DFT results

ordered MgSn0.5Si0.5N2 [Pc], neutral Mg_i, 32-atom cell, μi = μi(pure element)
functional: DFT-PBEsol
formation energy E_f: 3.09 eV

HfSiO4 (0 1 0) surface [Cmmm], 9.8-Å-thick slab
functional: r²SCANh
electron affinity (EA): 5.22 eV

CrMnTe2 [P-3m1]
functional: DFT-PBE
magnetic moment: 1.84 μB per atom

zinc blende AlAs (1 1 0) surface [F-43m], 10.1-Å-thick slab
functional: HSE06@PBE
calculated energy band gap: 1.44 eV
experimental value: bulk AlAs (zincblende, F-43m): band gap 2.15 eV (298 K)